formula & symmetry & system & theory & remark & result \\
\hline
RhAl (rhodium aluminide) & #221 & freestanding 0.82-nm-diameter nanowire oriented along the [100] direction, 12-atom Al6Rh6 repeat unit & PBEsol on rescaled r²SCAN geometries & - & DOS at EF 0.466 states/(eV atom) \\
Al6Re & #63 & randomly distributed Re vacancies, concentration 43% on the rhenium sublattice, 6.1 per 100 sites overall & LDA on PBEsol geometries & the perfect host distorts too & DOS at EF 0.37 states/(eV atom) \\
MoP (molybdenum monophosphide) & #187 & freestanding 0.81-nm-diameter nanowire oriented along the [10-10] direction, 20-atom Mo10P10 repeat unit & r²SCAN & partly reconstructed from the ideal cut; another spin state competes & broadened density of states at the Fermi level (EF in the band gap) 0.231 states/(eV atom) \\
Al (aluminium) & #225 & freestanding 1.13 nm thick membrane with (110) surface orientation, made, 8-layer slab & r²SCAN & - & DOS at EF 0.415 states/(eV atom) \\
Ag (metallic silver) & #225 & freestanding 1.23 nm thick membrane with (100) surface orientation, made, 6-layer slab & PBEsol + non-self-consistent spin-orbit coupling on rescaled r²SCAN geometries & - & DOS at EF 0.260 states/(eV atom) \\
Al3Nb (niobium trialuminide) & #139 & random substitution of aluminum by niobium, D0₂₂-type, defect concentration 8% on the aluminum sublattice, 6.2 per 100 sites overall & LDA on PBEsol geometries & - & DOS at EF 0.33 states/(eV atom) \\
W36Si24N40 (amorphous) & - & formed by rapid cooling of the melt & LDA on PBEsol geometries & a learned potential made the glass & DOS at EF 0.32 states/(eV atom) \\
IrSi (iridium monosilicide) & #62 & random substitution of iridium by silicon, concentration 12% on the iridium sublattice, 6.0 per 100 sites overall & r²SCAN on PBEsol geometries & a cell changed shape, which a film might not allow & DOS at EF 0.20 states/(eV atom) \\
Nb & Im-3m & free-standing 1.09 nm diameter [110] nanowire, 24 atoms per repeat & r²SCAN & magnetic here, unlike the bulk, perhaps spuriously; functionals differ widely on its moments & DOS at EF 0.812 states/(eV atom) \\
CoSi2 (cobalt disilicide) & #225 & freestanding 2.97 nm thick membrane with (111) surface orientation, made, 29-layer slab, Si-terminated on both sides, outermost Si–Si interlayer spacing 1.53 Å before relaxation & PBEsol on rescaled r²SCAN geometries & - & DOS at EF 0.376 states/(eV atom) \\
HfN (hafnium(III) nitride) & #225 & randomly distributed N vacancies, concentration 24% on the nitrogen sublattice, 12.0 per 100 sites overall & LDA on PBEsol geometries & - & DOS at EF 0.37 states/(eV atom) \\
TaN (tantalum(III) nitride) & #225 & random substitution of nitrogen by chlorine, concentration 6% on the nitrogen sublattice, 2.9 per 100 sites overall & r²SCAN on PBEsol geometries & the perfect host distorts too & DOS at EF 0.31 states/(eV atom) \\
Ta (elemental tantalum) & #229 & freestanding 3.98 nm thick membrane with (110) surface orientation, made, 17-layer slab & PBEsol on rescaled r²SCAN geometries & - & DOS at EF 1.27 states/(eV atom) \\
Rh & Fm-3m & free-standing 0.94 nm thick (110) film, 7 atomic layers & RPBE on rescaled r²SCAN geometries & functionals differ widely on its moments & DOS at EF 1.82 states/(eV atom) \\
IrAl & #221 & freestanding 0.64 nm thick membrane with (110) surface orientation, made, 3-layer slab & RPBE on rescaled r²SCAN geometries & - & DOS at EF 0.575 states/(eV atom) \\
NiAl & Pm-3m & free-standing 0.74 nm thick (111) film, 9 atomic layers, both faces Al-terminated & RPBE on rescaled r²SCAN geometries & - & DOS at EF 0.602 states/(eV atom) \\
Co (cobalt metal) & #194 & freestanding 0.85-nm-diameter nanowire oriented along the [0001] direction, 22 atoms in one repeat length & PBEsol & a lower magnetic state may have been missed & DOS at EF 1.25 states/(eV atom) \\
Cu (copper) & #225 & randomly distributed N interstitials, 5.8 defects per 100 lattice sites & PBEsol & - & DOS at EF 0.32 states/(eV atom) \\
ZrN (zirconium(III) nitride) & #225 & random substitution of nitrogen by chlorine, concentration 12% on the nitrogen sublattice, 5.8 per 100 sites overall & LDA on PBEsol geometries & - & DOS at EF 0.35 states/(eV atom) \\
AuAl & P21/m & randomly placed Al atoms on Au sites, 6.0 per 100 lattice sites, or 12% of the Au sites & LDA on PBEsol geometries & the perfect host distorts too; a cell changed shape, which a film might not allow & DOS at EF 0.24 states/(eV atom) \\
WSi2 (tungsten silicide) & #139 & freestanding 1.95 nm thick membrane with (001) surface orientation, made, 15 atomic layers, Si termination top and bottom, bulk-truncated d12(Si–W) = 1.29 Å & r²SCAN & - & DOS at EF 0.136 states/(eV atom) \\
TiAl & P4/mmm & free-standing 0.45 nm diameter [100] nanowire, indices of the four-atom cell, 4 atoms per repeat, as Al2Ti2 & RPBE on rescaled r²SCAN geometries & - & DOS at EF 0.654 states/(eV atom) \\
CuAl & #12 & randomly distributed Cu vacancies, concentration 12% on the copper sublattice, 6.0 per 100 sites overall & r²SCAN on PBEsol geometries & - & DOS at EF 0.21 states/(eV atom) \\
TiSi (titanium monosilicide) & #62 & freestanding 0.85-nm-diameter nanowire oriented along the [010] direction, 14-atom Ti7Si7 repeat unit & r²SCAN & magnetic here, unlike the bulk, perhaps spuriously & DOS at EF 0.612 states/(eV atom) \\
amorphous Ir80Si20 & - & melt-quenched & PBEsol & a learned potential made the glass & DOS at EF 0.83 states/(eV atom) \\
CuAl2 (copper dialuminide) & #140 & freestanding 1.35-nm-diameter nanowire oriented along the [110] direction, 84-atom Al56Cu28 repeat unit & r²SCAN & - & DOS at EF 0.387 states/(eV atom) \\
Pt & Fm-3m & free-standing 1.72 nm diameter [110] nanowire, 43 atoms per repeat & RPBE on rescaled PBEsol geometries & - & DOS at EF 2.03 states/(eV atom) \\
Mo2N (dimolybdenum nitride) & #141 & random substitution of molybdenum by silicon, concentration 18% on the molybdenum sublattice, 12.0 per 100 sites overall & PBEsol & the perfect host distorts too; even the perfect host changes shape in PBEsol, so it may not keep this structure; a cell changed shape, which a film might not allow & DOS at EF 0.50 states/(eV atom) \\
Ta2N (tantalum heminitride) & #164 & randomly distributed Ta vacancies, concentration 18% on the tantalum sublattice, 12.1 per 100 sites overall & r²SCAN on PBEsol geometries & - & DOS at EF 0.38 states/(eV atom) \\
MoSi2 (moly disilicide) & #139 & randomly distributed Si vacancies, concentration 5% on the silicon sublattice, 3.2 per 100 sites overall & r²SCAN on PBEsol geometries & - & DOS at EF 0.42 states/(eV atom) \\
Al2Lu & #227 & anti-site disordering, chemical long-range order 0.01 on a scale from 0 for random to 1 for ordered & r²SCAN on PBEsol geometries & the lattice partly rebuilt itself on relaxing; a cell changed shape, which a film might not allow & DOS at EF 0.52 states/(eV atom); E − E_perfect per atom 0.294 eV/atom \\
CoSi & P213 & randomly placed Si atoms on Co sites, 3.1 per 100 lattice sites, or 6% of the Co sites & LDA on PBEsol geometries & - & DOS at EF 0.39 states/(eV atom) \\